Simulation summary

According to r2SCAN+D3(BJ), Br4ICl3 (space group Imm2, orthorhombic) has a bulk modulus of 11 GPa.
At the PBEsol level, FeCa2BaO5 (space group Immm, orthorhombic) (remark: doubtful) shows a bulk modulus of 128 GPa.
According to PBEsol, Ir2SrBaGe6 (space group Amm2, orthorhombic) has a bulk modulus of 94 GPa.
According to PBEsol, In3BP4 (space group P-4m2) has a bulk modulus of 80 GPa.
At the PBEsol level, In2Sr4CaBaO2 (space group I4/mmm, tetragonal) shows a bulk modulus of 42 GPa.
At the HSE06 level, Ga2Ag2SrBa (space group P-3m1, trigonal) shows a bulk modulus of 34 GPa.
At the HSE06 level, PtAuIn (space group Imma) shows a bulk modulus of 119 GPa.
According to PBEsol, Hg2Ge2P3As (space group C2, monoclinic) has a bulk modulus of 71 GPa.
At the PET-OMat-S+D3(BJ) (machine-learned potential) level, Co4SbAs3S4 (space group P1, triclinic) shows a bulk modulus of 143 GPa.
According to PBEsol, TiReB2 (space group Amm2, orthorhombic) has a bulk modulus of 309 GPa.
At the MACE-MPA-0 (machine-learned potential) level, Zr3MgAs (space group Pm-3m, cubic) shows a bulk modulus of 80 GPa.
According to MACE-MPA-0 (machine-learned potential), HfTiSi (space group P4/nmm) has a bulk modulus of 157 GPa.